Computed values

Q: What does r2SCAN+SOC give for conduction electrons in Cu<sub>2</sub>HgSnSe<sub>3</sub>S (Cm, monoclinic) (remark: The undoped crystal's own electrons and holes change the coefficient by 10 μV/K or more up to 10¹⁸ per cm³ at 300 K, up to 10¹⁹ at 600 K and up to 10²⁰ at 900 K, and the second set's often at heavier doping and lower temperature too. Those values hang on the gap, and on giving electrons and holes the same relaxation time. r2SCAN can close a real gap. HSE06 gives these bands a gap of 0.40 eV)?
A: The maximum S²σ/τ at 600 K for abs(S) ≥ 100 μV/K is 9.8 ×10¹⁰ W/(m K² s) and the maximum S²σ/τ at 900 K for abs(S) ≥ 100 μV/K is 22 ×10¹⁰ W/(m K² s).

Task: estimate the r2SCAN+SOC result for conduction electrons in stannite Cu<sub>2</sub>CdSiTe<sub>4</sub> (I-42m, tetragonal) (remark: The undoped crystal's own electrons and holes change the coefficient by 10 μV/K or more up to 10¹⁹ per cm³ at 900 K, and the second set's often at heavier doping and lower temperature too. Those values hang on the gap, and on giving electrons and holes the same relaxation time. r2SCAN usually makes a gap too narrow. HSE06 gives these bands a gap of 1.10 eV).
Answer: Seebeck coefficient at 900 K and a carrier concentration of 1e+18 cm⁻³ -265 μV/K, Seebeck coefficient at 900 K and a carrier concentration of 1e+19 cm⁻³ -337 μV/K, Seebeck coefficient at 900 K and a carrier concentration of 1e+20 cm⁻³ -169 μV/K and Seebeck coefficient at 900 K and a carrier concentration of 1e+21 cm⁻³ -61 μV/K

Task: estimate the DFT-r2SCAN result for Ta3Ge (I-4) (at 300 K).
Answer: 50% thermal conductivity accumulation frequency 43 cm-1 and 90% thermal conductivity accumulation frequency 95 cm-1

Q: What does DFT-HSE06 give for LiPdGaF<sub>6</sub> (P-31c, trigonal)?
A: The ion-clamped dielectric constant is 2.46, the n is 1.57, the linear birefringence is 0.009, the reflectance in the transparent region below the gap is 0.049 and the clamped-ion polarisability is 8.00 Å³ per formula unit.

Q: What does DFT-r2SCAN give for Hf<sub>4</sub>Co<sub>7</sub>Ge<sub>6</sub> (Im-3m, cubic)?
A: The average on-site IFC (Hf) is 168 N/m, the average on-site IFC (Co) is 167 N/m and the average on-site IFC (Ge) is 200 N/m.

Q: What does r2SCAN+SOC give for hole carriers in ordered Hg<sub>0.5</sub>Zn<sub>0.5</sub>Se<sub>0.5</sub>S<sub>0.5</sub> (R3m, rhombohedral) (remark: The undoped crystal's own electrons and holes change the coefficient by 10 μV/K or more up to 10¹⁸ per cm³ at 600 K and up to 10¹⁹ at 900 K, and the second set's often at heavier doping and lower temperature too. Those values hang on the gap, and on giving electrons and holes the same relaxation time. r2SCAN usually makes a gap too narrow. HSE06 gives these bands a gap of 1.18 eV)?
A: The Seebeck coefficient at 600 K and a carrier concentration of 1e+18 cm⁻³ is 623 μV/K, the Seebeck coefficient at 600 K and a carrier concentration of 1e+19 cm⁻³ is 440 μV/K, the Seebeck coefficient at 600 K and a carrier concentration of 1e+20 cm⁻³ is 251 μV/K and the Seebeck coefficient at 600 K and a carrier concentration of 1e+21 cm⁻³ is 105 μV/K.

Task: estimate the DFT-r2SCAN result for Y<sub>3</sub>RhO<sub>6</sub> (R-3, rhombohedral).
Answer: average on-site IFC (Y) 248 N/m, average on-site IFC (Rh) 435 N/m and average on-site IFC (O) 182 N/m

Task: estimate the r2SCAN+rVV10 result for Ba<sub>2</sub>MgSe<sub>3</sub> (Pnma, orthorhombic) (at 300 kelvin).
Answer: lattice thermal conductivity along the a axis 1.6 W m⁻¹ K⁻¹, κ<sub>lat</sub> (b axis) 2.5 W m⁻¹ K⁻¹ and LTC along the c-axis 1.2 W m⁻¹ K⁻¹

Q: What does DFT-r2SCAN give for YOF (Pbca)?
A: The vibrational contribution to the free energy at 50 K is 56 meV/atom, the vibrational contribution to the free energy at 100 K is 55 meV/atom, the vibrational contribution to the free energy at 200 K is 45 meV/atom, the vibrational contribution to the free energy at 298 K is 28 meV/atom, the vibrational contribution to the free energy at 600 K is -65 meV/atom and the vibrational contribution to the free energy at 1000 K is -245 meV/atom.

Q: What does r2SCAN+rVV10 give for α-As<sub>2</sub>Se<sub>3</sub> (at 300 kelvin)?
A: The κ<sub>L</sub> is 1.9 W m⁻¹ K⁻¹, the isotope-pure lattice thermal conductivity (LTC) is 1.9 W m⁻¹ K⁻¹, the lattice thermal conductivity at a grain size of 100 nm is 1.5 W m⁻¹ K⁻¹, the lattice contribution to the thermal diffusivity is 1.3 mm²/s, the volumetric specific heat at constant volume is 1.51 MJ/(m³ K) and the specific-heat-weighted anharmonic phonon linewidth in percent of frequency is 1.2.
In the lab, As2Se3 (amorphous) shows a thermal conductivity of 0.205 W/(m K).

Q: What does r2SCAN+SOC give for TeSe2 (P21) (remark: The undoped crystal's own electrons and holes change the coefficient by 10 μV/K or more up to 10¹⁸ per cm³ at 900 K, and the second set's often at heavier doping and lower temperature too. Those values hang on the gap, and on giving electrons and holes the same relaxation time. r2SCAN usually makes a gap too narrow. HSE06 gives these bands a gap of 1.25 eV)?
A: The undoped conductivity σ divided by scattering time τ at 600 K is 0.0018 ×10¹⁸ per Ω m s and the undoped conductivity σ divided by scattering time τ at 900 K is 0.059 ×10¹⁸ per Ω m s.

Task: estimate the DFT-r2SCAN result for Yb<sub>3</sub>Pt<sub>3</sub>TlPb<sub>2</sub> (Amm2, orthorhombic).
Answer: V/N 22.6 A^3/atom

Task: estimate the DFT-r2SCAN result for Na<sub>2</sub>Ti<sub>3</sub>O<sub>7</sub> (P2<sub>1</sub>/m, monoclinic) (at 300 kelvin).
Answer: lattice thermal conductivity along the a axis 1.4 W m⁻¹ K⁻¹, κ<sub>lat</sub> (b axis) 2.7 W m⁻¹ K⁻¹ and LTC along the c-axis 2.0 W m⁻¹ K⁻¹

Task: estimate the r2SCAN+SOC result for conduction electrons in CsH<sub>2</sub>PO<sub>2</sub> (Pnma, orthorhombic).
Answer: largest ratio of power factor to scattering time at room temperature 13 ×10¹⁰ W/(m K² s), largest ratio of power factor to scattering time at 600 K 30 ×10¹⁰ W/(m K² s) and largest ratio of power factor to scattering time at 900 K 46 ×10¹⁰ W/(m K² s)

Task: estimate the r2SCAN+U result for CaCrO(AsO<sub>4</sub>) (C2/c, monoclinic).
Answer: Ca-projected ⟨ω<sub>ph</sub>⟩ 202 cm-1, Cr-projected ⟨ω<sub>ph</sub>⟩ 309 cm-1, As-projected ⟨ω<sub>ph</sub>⟩ 334 cm-1 and O-projected ⟨ω<sub>ph</sub>⟩ 466 cm-1

Task: estimate the r2SCAN+rVV10 result for Mn<sub>3</sub>PS<sub>8</sub> (R-3m, rhombohedral).
Answer: minimum P–S interatomic distance 2.29 Å and minimum Mn–S interatomic distance 2.32 Å